Calculated properties

Crystal; Case; Theory; Remark; Largest-magnitude change in C-C bond length on adsorption (signed) [Å]
Ti(OtBu)4 adsorbed on bare C54-TiSi2(001); coverage 0.64 per nm², intact; r2SCAN+rVV10; "partly dissociated, with a bond stretched by over 18%; the thin slab distorts; the surface is metastable, as it has a lower form"; 0.022